DFT results

Formula & Symmetry & Case & Theory & E$_{surf}$ [J/m²] \\
\hline
Er$_5$Ge$_3$C & No. 193 & (10$\bar{1}$1) surface & r2SCAN & 1.23 \\
Pr$_3$Si$_2$S$_8$Cl & No. 15 & (101) surface & r2SCAN & 0.44 \\
Pb7HfSn8Te16 & C2/m & (021) surface & r²SCAN+rVV10 & 0.32 \\
TiRhSi & No. 62 & (111) surface & r2SCAN & 2.33 \\